[rev-vdW-DF2] GaN (gallium nitride) (space group P63/mmc, hexagonal): crystal density = 4.395 g/cm3, mean distance to the closest neighbouring atom = 1.849 Å, lattice parameter a = 3.203 Å, avg. NN distance at the Ga site (3 neighbors) = 1.849 Å; vs experiment: GaN (wurtzite, P63mc): density 6.15 g/cm³